Relaxed structures from a DFT study of these cases:
- HfCl4 adsorbed on a full inhibitor layer of butyl(dimethylamino)dimethylsilane (bound by SiMe2(nBu)(NMe2) + H* → SiC6H15* + C2H7N; 2.5 per nm²) on amorphous HfO2 with 6.7 OH per nm²
- the reaction HfCl4 → HfCl3* + Cl* at a full inhibitor layer of butyl(dimethylamino)dimethylsilane (bound by SiMe2(nBu)(NMe2) + H* → SiC6H15* + C2H7N; 2.5 per nm²) on amorphous HfO2 with 6.7 OH per nm²
- the reaction O-H* + HfCl4 → O-HfCl3* + HCl at a full inhibitor layer of butyl(dimethylamino)dimethylsilane (bound by SiMe2(nBu)(NMe2) + H* → SiC6H15* + C2H7N; 2.5 per nm²) on amorphous HfO2 with 6.7 OH per nm²
- the reaction O-[C6H15Si]* + HfCl4 → O-HfCl3* + [C6H15Si]Cl at a full inhibitor layer of butyl(dimethylamino)dimethylsilane (bound by SiMe2(nBu)(NMe2) + H* → SiC6H15* + C2H7N; 2.5 per nm²) on amorphous HfO2 with 6.7 OH per nm²
- HfCl4 adsorbed on a full inhibitor layer of butyl(dimethylamino)dimethylsilane (bound by SiMe2(nBu)(NMe2) + H* → SiC6H15* + C2H7N; 2.5 per nm²), less one molecule per cell, on amorphous HfO2 with 6.7 OH per nm²
- the reaction O-H* + HfCl4 → O-HfCl3* + HCl at a full inhibitor layer of butyl(dimethylamino)dimethylsilane (bound by SiMe2(nBu)(NMe2) + H* → SiC6H15* + C2H7N; 2.5 per nm²), less one molecule per cell, on amorphous HfO2 with 6.7 OH per nm²
- the reaction O-[C6H15Si]* + HfCl4 → O-HfCl3* + [C6H15Si]Cl at a full inhibitor layer of butyl(dimethylamino)dimethylsilane (bound by SiMe2(nBu)(NMe2) + H* → SiC6H15* + C2H7N; 2.5 per nm²), less one molecule per cell, on amorphous HfO2 with 6.7 OH per nm²
- the reaction HfCl4 → HfCl3* + Cl* at a full inhibitor layer of butyl(dimethylamino)dimethylsilane (bound by SiMe2(nBu)(NMe2) + H* → SiC6H15* + C2H7N; 2.5 per nm²), less one molecule per cell, on amorphous HfO2 with 6.7 OH per nm²

They can include metastable forms and reference structures, such as a clean host or a free molecule. Learned potentials proposed many of the starting structures, and made any amorphous part.

A slab (C18Cl3H55Hf29O63Si3), relaxed in r2SCAN+rVV10 with the first 49 atoms held:
171
Lattice="11.0452 0 0 -0.3012 10.8186 0 0 0 32.5" pbc="T T F"
H 3.936 6.808 6
O 4.147 7.473 6.655
H 0.503 1.544 7.021
H 2.618 3.776 7.005
O 1.034 0.885 7.479
O 1.971 3.436 7.627
H 6.892 8.544 7.691
O 1.544 9.102 7.869
O 9.528 8.735 8.066
Hf 3.057 7.979 8.209
H 4.377 10.627 8.22
O 2.018 6.307 8.3
O 4.565 9.685 8.312
O 6.901 8.257 8.61
Hf -0.088 9.996 8.559
O 10.165 4.413 8.75
Hf 2.333 1.742 8.914
O 4.261 1.958 8.916
Hf 1.026 4.792 8.981
H 6.879 6.044 8.958
O 9.872 0.572 9.287
O 6.962 5.309 9.578
O 7.571 2.533 9.751
Hf 8.725 8.243 9.782
O 1.72 0.124 9.932
Hf 5.617 9.168 10.042
O 1.548 3.061 10.13
Hf 8.717 4.309 10.109
O 3.958 7.954 10.117
Hf 5.618 2.347 10.356
O 9.403 6.454 10.389
O 10.53 9.066 10.431
O 5.564 0.263 10.567
Hf 8.797 1.012 10.78
O 7.66 9.826 10.836
O 0.983 5.385 10.872
O 5.046 4.194 10.951
O 6.887 7.56 10.973
O 9.74 2.813 11.216
Hf 6.206 5.764 11.69
O 1.466 8.172 11.661
Hf 0.733 10.249 11.7
Hf -0.152 6.857 11.828
Hf 0.517 3.438 11.92
O 7.726 4.499 11.956
O 4.279 2.079 12.061
O 6.846 1.814 12.203
Hf 3.387 7.977 12.179
O 5.192 9.052 12.168
O 9.973 0.198 12.259
O 1.027 1.497 12.365
O 4.201 6.147 12.366
O 10.27 5.041 12.581
O 2.794 10.197 12.584
Hf 5.147 0.31 12.695
Hf 4.032 3.96 12.792
O 9.407 8.129 12.768
Hf 7.373 8.717 12.757
O 2.054 4.155 13.149
O 6.819 6.871 13.471
Hf 7.42 3.156 13.621
O 5.78 4.33 13.648
O 6.647 10.447 13.569
O 0.43 9.91 13.691
O 0.377 6.874 13.91
Hf 10.767 1.076 13.991
O -0.036 3.148 14.16
O 2.931 8.092 14.183
O 8.847 1.787 14.31
O 3.79 2.83 14.567
Hf 10.236 5.141 14.553
O 4.358 0.189 14.66
Hf 10.144 8.607 14.716
Hf 2.217 10.079 14.659
O 8.258 4.752 14.807
O 7.976 8.741 14.853
O 1.576 1.184 15.114
Hf 1.885 3.346 15.059
Hf 7.913 0.165 15.228
O 6.519 1.859 15.204
H 5.698 5.038 15.318
O 3.265 5.253 15.416
Hf 7.463 6.689 15.364
Hf 1.904 6.817 15.381
O 9.637 10.532 15.35
O 9.502 6.829 15.55
O 0.789 5.009 15.763
O 1.003 8.683 15.833
Cl 5.164 8.338 15.929
Hf 4.675 1.768 15.999
O 5.908 5.544 16.145
H 9.728 3.114 16.468
O 2.905 3.117 16.922
O 6.979 10.48 17.056
H 6.265 3.581 17.234
O 5.336 3.337 17.317
Hf 4.026 5.069 17.284
O 2.677 6.791 17.29
O 4.074 0.465 17.415
H 10.544 5.748 17.35
H 8.174 4.541 17.479
C 9.801 3.134 17.563
O 7.807 7.534 17.559
H 1.11 0.35 17.739
H 9.742 0.959 17.666
H 2.523 2.884 17.777
H 10.867 3.237 17.794
H 8.182 1.747 17.95
Hf 6.406 8.888 17.929
H 10.767 8.72 17.961
C 9.259 1.829 18.116
C 9.055 4.352 18.11
H 2.572 7.347 18.066
C 9.93 5.602 18.232
C 1.482 0.838 18.645
H 1.197 1.889 18.589
Si 9.011 7.133 18.728
C 10.074 8.662 18.807
H 9.462 9.57 18.795
Si 3.308 0.469 18.875
Cl 5.191 6.758 18.902
O 3.109 4.665 19.021
H 10.638 5.426 19.048
H 2.286 8.976 18.98
H 6.033 1.525 19.085
H 8.659 4.107 19.1
H 9.419 1.768 19.197
H 0.92 0.429 19.489
H 1.063 6.869 19.505
C 2.984 9.567 19.579
H 3.785 2.701 19.678
H 10.665 8.682 19.725
H 3.932 9.036 19.656
H 0.302 3.528 19.944
C 4.104 1.714 20.024
C 5.634 1.697 20.089
H 7.269 3.085 20.242
Cl 6.687 9.525 20.189
H 7.539 5.86 20.268
H 5.692 3.84 20.363
Si 2.346 4.926 20.449
C 8.298 6.637 20.38
C 1.529 6.608 20.456
H 2.567 9.607 20.591
H 5.961 0.847 20.684
C 6.27 2.961 20.672
H 2.26 7.38 20.693
C 1.027 3.626 20.755
H 1.459 2.639 20.932
H 9.133 6.197 20.937
H 3.668 1.595 21.025
H 7.874 7.436 20.98
H 0.752 6.65 21.225
H 5.382 5.664 21.569
H 0.469 3.901 21.656
H 4.198 6.912 21.821
C 3.41 4.891 21.993
H 3.809 3.884 22.148
C 6.41 2.911 22.188
C 4.518 5.928 22.184
H 7.105 2.118 22.476
H 6.789 3.853 22.593
H 5.457 2.7 22.678
H 2.664 5.025 22.793
H 7.025 6.617 23.259
H 5.932 7.993 23.363
C 4.963 6.072 23.636
C 6.153 7.01 23.788
H 5.213 5.084 24.038
H 4.119 6.437 24.233
H 6.43 7.15 24.834

A slab (C18Cl4H56Hf29O63Si3), relaxed in r2SCAN+rVV10 with the first 49 atoms held:
173
Lattice="11.0452 0 0 -0.3012 10.8186 0 0 0 32.5" pbc="T T F"
H 3.936 6.808 6
O 4.147 7.473 6.655
H 0.503 1.544 7.021
H 2.618 3.776 7.005
O 1.034 0.885 7.479
O 1.971 3.436 7.627
H 6.892 8.544 7.691
O 1.544 9.102 7.869
O 9.528 8.735 8.066
Hf 3.057 7.979 8.209
H 4.377 10.627 8.22
O 2.018 6.307 8.3
O 4.565 9.685 8.312
O 6.901 8.257 8.61
Hf -0.088 9.996 8.559
O 10.165 4.413 8.75
Hf 2.333 1.742 8.914
O 4.261 1.958 8.916
Hf 1.026 4.792 8.981
H 6.879 6.044 8.958
O 9.872 0.572 9.287
O 6.962 5.309 9.578
O 7.571 2.533 9.751
Hf 8.725 8.243 9.782
O 1.72 0.124 9.932
Hf 5.617 9.168 10.042
O 1.548 3.061 10.13
Hf 8.717 4.309 10.109
O 3.958 7.954 10.117
Hf 5.618 2.347 10.356
O 9.403 6.454 10.389
O 10.53 9.066 10.431
O 5.564 0.263 10.567
Hf 8.797 1.012 10.78
O 7.66 9.826 10.836
O 0.983 5.385 10.872
O 5.046 4.194 10.951
O 6.887 7.56 10.973
O 9.74 2.813 11.216
Hf 6.206 5.764 11.69
O 1.466 8.172 11.661
Hf 0.733 10.249 11.7
Hf -0.152 6.857 11.828
Hf 0.517 3.438 11.92
O 7.726 4.499 11.956
O 4.279 2.079 12.061
O 6.846 1.814 12.203
Hf 3.387 7.977 12.179
O 5.192 9.052 12.168
O 10.015 0.19 12.221
O 1.064 1.513 12.415
O 4.17 6.155 12.383
O 2.833 10.191 12.524
O 10.296 5.031 12.614
Hf 5.21 0.341 12.68
O 9.336 8.099 12.698
Hf 7.31 8.695 12.765
Hf 4.014 3.93 12.858
O 2.024 4.122 13.219
O 6.769 6.863 13.428
Hf 7.433 3.178 13.597
O 5.782 4.316 13.611
O 6.675 10.461 13.587
O 0.445 9.844 13.651
Hf 10.771 1.101 13.933
O 0.347 6.93 13.916
O 8.865 1.709 14.245
O 0.014 3.149 14.324
O 2.922 8.162 14.297
O 4.357 0.362 14.565
Hf 10.228 5.122 14.591
Hf 10.041 8.544 14.6
Hf 2.338 10.147 14.56
O 3.714 2.838 14.781
O 8.268 4.702 14.817
O 7.923 8.728 14.905
O 6.628 1.957 15.101
H 4.844 7.156 15.074
Hf 7.856 0.214 15.302
O 1.362 0.857 15.281
Hf 1.93 3.588 15.302
O 3.141 5.436 15.261
Hf 7.448 6.582 15.375
O 9.709 10.498 15.378
O 9.473 6.827 15.532
Hf 1.784 6.926 15.493
O 5.382 6.889 15.834
O 0.713 5.186 15.887
O 0.633 8.797 15.969
Hf 4.94 1.787 16.121
O 5.86 10.755 16.443
O 5.607 3.872 16.605
H 6.525 3.952 16.893
Hf 0.082 10.67 16.918
Hf 4.35 5.452 17.015
Cl 2.723 10.345 17.145
O 2.99 3.824 17.175
O 7.326 6.066 17.288
O 2.78 7.019 17.263
H 5.868 10.39 17.335
Cl 0.509 2.302 17.54
Cl 8.861 0.446 17.735
H 2.803 3.373 18.005
H 10.442 5.208 17.963
H 10.371 6.981 17.995
H 2.687 7.584 18.036
O 4.844 1.698 18.101
C 10.035 6.07 18.494
Si 8.181 5.997 18.711
H 4.83 9.358 18.712
H 8.002 3.558 18.816
O 4.497 5.698 18.94
Cl 0.045 9.606 19.046
H 6.373 10.085 19.234
H 8.07 8.381 19.319
C 5.298 10.034 19.434
C 7.755 4.373 19.512
H 10.475 6.072 19.499
Si 4.836 0.929 19.555
H 2.357 1.28 19.55
H 6.668 4.345 19.622
H 1.724 4.438 19.678
H 6.574 7.539 19.749
C 7.661 7.457 19.738
H 1.794 7.325 19.84
H 10.377 3.611 20.003
C 3.079 0.785 20.203
H 6.86 2.054 20.161
H 3.276 8.252 20.157
H 9.337 2.24 20.293
H 2.464 10.561 20.273
H 2.995 3.401 20.354
Si 3.687 5.789 20.379
H 5.21 9.552 20.412
C 2.488 4.362 20.46
C 2.697 7.375 20.456
C 5.958 1.842 20.743
C 9.669 3.192 20.725
H 8.014 7.387 20.771
C 8.468 4.121 20.856
H 5.535 2.823 20.988
H 2.973 1.225 21.196
H 8.802 5.067 21.306
H 1.962 4.34 21.418
H 5.813 5.207 21.445
H 2.353 7.564 21.477
H 7.767 3.691 21.58
H 6.904 0.181 21.746
H 5.618 7.751 21.701
C 4.905 5.704 21.806
H 0.195 2.287 21.92
C 6.376 1.1 22.021
C 10.373 2.937 22.05
H 4.534 0.068 22.5
H 10.717 3.872 22.5
C 5.29 7.034 22.461
H 7.109 1.709 22.566
H 4.493 5.034 22.571
H 4.002 2.526 22.699
H 9.699 2.457 22.765
H 4.412 7.486 22.938
C 5.24 0.754 22.983
H 7.266 6.414 23.016
H 7.16 8.911 23.34
C 4.496 1.977 23.504
C 6.401 6.887 23.495
H 5.66 0.203 23.83
H 5.187 2.67 23.992
C 6.811 8.217 24.11
H 3.73 1.7 24.23
H 6.073 6.194 24.278
H 5.967 8.689 24.619
H 7.615 8.097 24.838

A slab (C18Cl4H56Hf29O63Si3), relaxed in r2SCAN+rVV10 with the first 49 atoms held:
173
Lattice="11.0452 0 0 -0.3012 10.8186 0 0 0 32.5" pbc="T T F"
H 3.936 6.808 6
O 4.147 7.473 6.655
H 0.503 1.544 7.021
H 2.618 3.776 7.005
O 1.034 0.885 7.479
O 1.971 3.436 7.627
H 6.892 8.544 7.691
O 1.544 9.102 7.87
O 9.528 8.735 8.066
Hf 3.057 7.979 8.209
H 4.377 10.627 8.22
O 2.018 6.307 8.3
O 4.565 9.685 8.312
O 6.901 8.257 8.61
Hf -0.088 9.996 8.559
O 10.165 4.413 8.75
Hf 2.333 1.742 8.914
O 4.261 1.958 8.916
Hf 1.026 4.792 8.981
H 6.879 6.044 8.958
O 9.872 0.572 9.287
O 6.962 5.309 9.578
O 7.571 2.533 9.751
Hf 8.725 8.243 9.782
O 1.72 0.124 9.932
Hf 5.617 9.168 10.042
O 1.548 3.061 10.13
Hf 8.717 4.309 10.109
O 3.958 7.954 10.117
Hf 5.618 2.347 10.356
O 9.403 6.454 10.389
O 10.53 9.066 10.431
O 5.564 0.263 10.567
Hf 8.797 1.012 10.78
O 7.66 9.826 10.836
O 0.983 5.385 10.872
O 5.046 4.194 10.951
O 6.887 7.56 10.973
O 9.74 2.813 11.216
Hf 6.206 5.764 11.69
O 1.466 8.172 11.661
Hf 0.733 10.249 11.7
Hf -0.152 6.857 11.828
Hf 0.517 3.438 11.92
O 7.726 4.499 11.956
O 4.279 2.079 12.061
O 6.846 1.814 12.203
Hf 3.387 7.977 12.179
O 5.192 9.052 12.168
O 9.972 0.176 12.258
O 1.001 1.494 12.354
O 4.178 6.132 12.358
Hf 5.157 0.304 12.644
O 10.285 5.043 12.605
O 2.784 10.19 12.57
Hf 4.042 3.943 12.818
O 9.414 8.11 12.806
Hf 7.378 8.693 12.752
O 2.063 4.05 13.141
O 6.767 6.894 13.466
O 6.699 10.463 13.501
Hf 7.457 3.161 13.591
O 5.799 4.352 13.628
O 0.448 9.91 13.737
O 0.414 6.858 13.913
Hf 10.765 1.064 13.987
O -0.054 3.149 14.199
O 3.007 8.106 14.25
O 8.841 1.756 14.282
O 4.459 0.077 14.55
Hf 10.26 5.142 14.591
O 3.844 2.745 14.672
Hf 10.15 8.624 14.748
O 8.298 4.716 14.845
Hf 2.25 10.102 14.776
O 7.923 8.76 14.869
O 6.495 1.893 14.997
H 5.688 5.074 14.973
O 1.544 1.216 15.075
Hf 1.885 3.317 15.067
Hf 7.862 0.179 15.165
O 3.214 5.172 15.2
Hf 7.503 6.701 15.392
Hf 1.917 6.825 15.363
O 9.595 10.536 15.386
O 9.536 6.844 15.6
O 0.791 4.998 15.836
Hf 4.772 1.512 15.949
O 5.794 5.559 15.87
O 0.985 8.624 15.875
O 6.437 0.087 16.711
O 3.362 0.02 16.751
H 8.332 2.337 16.901
O 2.853 3.201 17.022
Hf 4.178 4.926 16.951
H 6.37 3.361 17.069
O 3.053 6.74 17.147
H 5.937 10.066 17.143
O 5.426 3.191 17.17
O 7.17 7.401 17.223
H 0.682 0.937 17.43
H 8.054 4.757 17.376
H 10.294 3.716 17.565
H 2.393 3.006 17.845
H 9.444 1.342 17.869
C 8.775 2.207 17.898
H 9.731 9.154 17.935
H 2.858 7.153 17.994
H 10.058 6.184 18.093
Si 2.825 0.068 18.325
C 9.5 3.49 18.288
C 1.14 0.896 18.421
C 8.539 4.674 18.36
H 1.616 8.617 18.414
H 7.96 1.981 18.592
Si 8.014 7.47 18.622
H 8.313 9.941 18.643
H 4.597 1.772 18.683
C 9.189 6.006 18.736
C 8.977 9.072 18.724
H 1.149 1.903 18.85
O 4.03 5.055 18.992
C 2.329 9.178 19.022
H 0.477 0.309 19.064
H 7.73 4.435 19.063
H 3.284 8.646 19.086
C 4.114 1.016 19.312
H 10.007 3.364 19.251
H 5.12 10.087 19.564
H 9.502 9.148 19.682
H 9.583 5.943 19.758
H 5.945 8.028 19.871
H 3.567 1.615 20.046
C 6.79 7.352 20.021
H 1.922 9.224 20.035
C 5.192 0.216 20.068
H 6.132 0.781 20.071
H 6.385 6.338 20.079
Cl 1.306 6.2 20.226
Hf 3.312 5.1 20.724
Cl 5.786 3.625 21.009
H 7.233 7.586 20.991
H 9.067 3.028 21.188
H 3.569 10.157 21.531
C 4.484 10.76 21.514
H 8.191 1.545 21.59
Cl 2.29 3.142 21.586
H 5.782 9.076 21.94
H 4.521 0.901 21.975
C 8.543 2.498 21.987
H 8.242 5.679 22.164
Cl 4.206 6.606 22.3
C 5.564 10.069 22.332
H 6.496 10.642 22.318
Si 7.153 3.53 22.652
H 9.27 2.289 22.777
C 7.691 5.265 23.011
H 6.845 5.921 23.221
H 5.261 9.95 23.375
H 4.291 3.576 23.645
H 5.986 1.696 23.744
H 8.357 5.266 23.878
C 6.231 2.72 24.047
C 4.963 3.448 24.499
H 5.21 4.459 24.844
H 6.934 2.625 24.886
H 2.254 3.516 25.133
H 3.977 1.697 25.246
C 4.207 2.709 25.597
C 2.922 3.423 25.992
H 3.13 4.431 26.359
H 4.857 2.591 26.471
H 2.387 2.886 26.777

A slab (C12Cl3H41Hf29O63Si2), relaxed in r2SCAN+rVV10 with the first 49 atoms held:
150
Lattice="11.0452 0 0 -0.3012 10.8186 0 0 0 32.5" pbc="T T F"
H 3.936 6.808 6
O 4.147 7.473 6.655
H 0.503 1.544 7.021
H 2.618 3.776 7.005
O 1.034 0.885 7.479
O 1.971 3.436 7.627
H 6.892 8.544 7.691
O 1.544 9.102 7.869
O 9.528 8.735 8.066
Hf 3.057 7.979 8.209
H 4.377 10.627 8.22
O 2.018 6.307 8.3
O 4.565 9.685 8.312
O 6.901 8.257 8.61
Hf -0.088 9.996 8.559
O 10.165 4.413 8.75
Hf 2.333 1.742 8.914
O 4.261 1.958 8.916
Hf 1.026 4.792 8.981
H 6.879 6.044 8.958
O 9.872 0.572 9.287
O 6.962 5.309 9.578
O 7.571 2.533 9.751
Hf 8.725 8.243 9.782
O 1.72 0.124 9.932
Hf 5.617 9.168 10.042
O 1.548 3.061 10.13
Hf 8.717 4.309 10.109
O 3.958 7.954 10.117
Hf 5.618 2.347 10.356
O 9.403 6.454 10.389
O 10.53 9.066 10.431
O 5.564 0.263 10.567
Hf 8.797 1.012 10.78
O 7.66 9.826 10.836
O 0.983 5.385 10.872
O 5.046 4.194 10.951
O 6.887 7.56 10.973
O 9.74 2.813 11.216
Hf 6.206 5.764 11.69
O 1.466 8.172 11.661
Hf 0.733 10.249 11.7
Hf -0.152 6.857 11.828
Hf 0.517 3.438 11.92
O 7.726 4.499 11.956
O 4.279 2.079 12.061
O 6.846 1.814 12.203
Hf 3.387 7.977 12.179
O 5.192 9.052 12.168
O 9.974 0.174 12.257
O 0.998 1.494 12.35
O 4.178 6.124 12.353
Hf 5.157 0.298 12.637
O 10.287 5.041 12.6
O 2.785 10.195 12.558
Hf 4.041 3.953 12.822
O 9.408 8.108 12.804
Hf 7.376 8.685 12.754
O 2.07 4.007 13.144
O 6.76 6.886 13.472
O 6.704 10.459 13.492
Hf 7.479 3.149 13.586
O 5.806 4.323 13.622
O 0.453 9.911 13.733
O 0.405 6.871 13.904
Hf 10.78 1.067 13.985
O -0.055 3.155 14.212
O 3.009 8.125 14.241
O 8.857 1.749 14.266
O 4.455 0.067 14.542
Hf 10.258 5.147 14.584
Hf 10.152 8.617 14.742
O 3.863 2.783 14.826
O 8.304 4.713 14.838
Hf 2.244 10.111 14.775
H 5.747 4.985 14.925
O 7.923 8.752 14.875
O 6.528 1.882 15.013
Hf 7.89 0.162 15.149
O 1.556 1.224 15.068
Hf 1.877 3.33 15.098
O 3.22 5.219 15.111
Hf 1.919 6.829 15.347
Hf 7.501 6.679 15.401
O 9.611 10.529 15.379
O 9.532 6.842 15.603
O 0.784 5.032 15.825
O 5.838 5.454 15.844
O 0.991 8.638 15.869
Hf 4.834 1.451 15.964
O 6.161 10.812 16.67
O 3.368 0.058 16.785
H 8.166 2.297 16.914
Hf 4.19 4.895 16.874
O 2.641 3.426 17.107
O 3.052 6.694 17.118
H 5.974 9.946 17.052
O 7.145 7.337 17.242
O 5.268 3.06 17.316
H 0.334 0.084 17.473
H 7.916 4.657 17.455
H 6.194 3.184 17.555
H 10.177 3.606 17.627
H 9.315 1.255 17.795
H 0.824 1.708 17.946
C 8.638 2.11 17.887
H 2.064 3.553 17.874
H 3.016 7.201 17.935
H 9.78 8.936 17.932
H 9.969 6.043 18.076
C 0.898 0.654 18.215
Si 2.661 0.057 18.299
C 9.369 3.369 18.334
C 8.431 4.569 18.423
H 1.669 8.521 18.398
H 8.384 9.843 18.53
H 7.851 1.828 18.594
Si 7.982 7.386 18.652
C 9.001 8.953 18.701
C 9.125 5.892 18.761
O 4.36 5.257 18.887
H 5.558 0.184 18.963
H 3.659 2.161 18.974
H 3.355 8.716 19.01
C 2.346 9.142 18.99
H 0.41 0.524 19.186
H 7.645 4.357 19.163
H 9.853 3.203 19.301
C 3.658 1.168 19.435
H 9.503 9.084 19.663
C 5.101 0.759 19.777
H 9.556 5.836 19.769
H 5.715 1.661 19.872
H 5.932 7.982 19.952
H 1.987 9.144 20.021
C 6.786 7.314 20.085
H 6.4 6.296 20.175
Cl 1.556 4.061 20.253
H 3.08 1.28 20.361
Hf 3.696 4.988 20.598
H 6.969 10.14 20.671
H 7.268 7.571 21.031
H 4.446 9.806 20.967
C 4.934 10.781 21.07
C 6.39 10.603 21.474
H 7.148 0.752 21.695
Cl 3.417 7.026 21.693
Cl 5.169 3.641 21.81
H 4.698 0.49 21.866
H 6.491 9.973 22.36

A slab (C12Cl4H42Hf29O63Si2), relaxed in r2SCAN+rVV10 with the first 49 atoms held:
152
Lattice="11.0452 0 0 -0.3012 10.8186 0 0 0 30" pbc="T T F"
H 3.936 6.808 6
O 4.147 7.473 6.655
H 0.503 1.544 7.021
H 2.618 3.776 7.005
O 1.034 0.885 7.479
O 1.971 3.436 7.627
H 6.892 8.544 7.691
O 1.544 9.102 7.87
O 9.528 8.735 8.066
Hf 3.057 7.979 8.209
H 4.377 10.627 8.22
O 2.018 6.307 8.3
O 4.565 9.685 8.312
O 6.901 8.257 8.61
Hf -0.088 9.996 8.559
O 10.165 4.413 8.75
Hf 2.333 1.742 8.914
O 4.261 1.958 8.916
Hf 1.026 4.792 8.981
H 6.879 6.044 8.958
O 9.872 0.572 9.287
O 6.962 5.309 9.578
O 7.571 2.533 9.751
Hf 8.725 8.243 9.782
O 1.72 0.124 9.932
Hf 5.617 9.168 10.042
O 1.548 3.061 10.13
Hf 8.717 4.309 10.109
O 3.958 7.954 10.117
Hf 5.618 2.347 10.356
O 9.403 6.454 10.389
O 10.53 9.066 10.431
O 5.564 0.263 10.567
Hf 8.797 1.012 10.78
O 7.66 9.826 10.836
O 0.983 5.385 10.872
O 5.046 4.194 10.951
O 6.887 7.56 10.973
O 9.74 2.813 11.216
Hf 6.206 5.764 11.69
O 1.466 8.172 11.661
Hf 0.733 10.249 11.7
Hf -0.152 6.857 11.828
Hf 0.517 3.438 11.92
O 7.726 4.499 11.956
O 4.279 2.079 12.061
O 6.846 1.814 12.203
Hf 3.387 7.977 12.179
O 5.192 9.052 12.168
O 9.984 0.179 12.248
O 1.011 1.498 12.356
O 4.176 6.137 12.352
Hf 5.148 0.306 12.649
O 10.285 5.045 12.605
O 2.785 10.192 12.576
Hf 4.04 3.946 12.803
O 9.406 8.115 12.828
Hf 7.368 8.679 12.77
O 2.061 4.081 13.137
O 6.778 6.879 13.478
O 6.696 10.457 13.514
Hf 7.44 3.171 13.592
O 5.791 4.373 13.613
O 0.445 9.904 13.738
O 0.417 6.854 13.916
Hf 10.759 1.063 13.977
O -0.05 3.145 14.188
O 3.02 8.105 14.246
O 8.832 1.768 14.267
O 4.45 0.093 14.563
O 3.849 2.746 14.605
Hf 10.273 5.138 14.591
O 8.299 4.731 14.828
Hf 10.141 8.623 14.758
Hf 2.249 10.106 14.777
O 7.893 8.728 14.926
O 6.483 1.926 15.014
Hf 1.896 3.303 15.041
H 5.644 5.122 14.972
O 1.546 1.207 15.068
Hf 7.84 0.213 15.166
O 3.243 5.17 15.234
O 9.57 10.539 15.349
Hf 7.514 6.673 15.42
Hf 1.934 6.824 15.353
O 9.548 6.832 15.609
O 0.813 4.978 15.831
O 5.771 5.572 15.877
O 1.004 8.622 15.867
Hf 4.73 1.552 15.956
O 6.409 0.111 16.7
O 3.368 0.027 16.786
H 8.677 2.412 16.776
O 2.954 3.062 16.918
Hf 4.161 4.936 16.992
O 3.063 6.772 17.135
H 5.873 10.09 17.11
O 5.399 3.188 17.246
H 6.349 3.358 17.218
H 8.561 4.797 17.222
O 7.287 7.185 17.384
H 10.286 8.805 17.445
H 0.41 0.333 17.495
C 8.847 2.217 17.844
H 2.522 2.849 17.754
H 9.417 1.289 17.942
H 2.942 7.297 17.933
H 8.933 9.858 17.921
H 10.556 3.542 17.997
H 0.956 1.856 18.182
C 9.505 8.965 18.191
Si 2.715 0.033 18.319
C 1 0.771 18.303
H 7.875 2.058 18.319
C 8.769 4.686 18.293
H 10.412 6.078 18.315
H 6.047 6.292 18.341
H 1.576 8.53 18.431
C 9.573 3.405 18.466
Si 8.405 7.507 18.564
O 5.273 5.767 18.675
H 7.794 4.554 18.774
C 9.446 5.953 18.82
H 4.108 1.973 18.991
C 2.276 9.129 19.017
H 3.262 8.657 19.075
H 10.035 9.207 19.119
H 5.35 10.705 19.062
H 0.497 0.55 19.249
Cl 2.724 4.68 19.302
C 3.835 1.018 19.458
H 9.757 3.219 19.529
C 5.13 0.334 19.917
H 6.24 2.158 19.905
H 9.667 5.836 19.888
H 6.724 8.769 19.875
H 1.903 9.173 20.043
H 7.944 0.316 20.123
C 7.496 8.031 20.105
H 3.246 1.306 20.338
C 6.077 1.319 20.593
Hf 4.741 5.321 20.649
H 7.033 7.214 20.649
H 4.598 10.327 20.598
H 8.196 8.503 20.8
C 7.417 0.723 20.992
Cl 6.917 4.702 21.269
H 8.059 1.476 21.452
H 5.583 1.746 21.471
Cl 4.282 7.401 21.539
H 6.987 10.727 21.709
Cl 3.763 3.897 22.256
